First-principles data

When Ga2MnMg (P4/mmm) is calculated with r²SCAN, the Bader volume averaged over Mg sites is 5.7 Å^3, the Bader volume averaged over Mn sites is 15.9 Å^3 and the Bader volume averaged over Ga sites is 21.6 Å^3.